Calculated properties

compound & symmetry & method & wavenumber of the lowest-lying optical phonon at the Brillouin zone centre (negative if imaginary) [cm⁻¹] \\
\hline
orthorhombic PtPdAgIn & Pmmm, orthorhombic & PET-OMAD-S (machine-learned potential) & 94.02 \\